Within r²SCAN+rVV10, Li3Co3Te2O12 (space group P-1) (species: H2O) is found to have a −ΔE_rxn for H₂O uptake of 0.88 eV per molecule and a first-step H₂O uptake by mass of 2.8 %.